At the GAM level, PdTeBr2 (P21/m) shows a hole mass (harmonic mean over directions) of 0.621 m_e.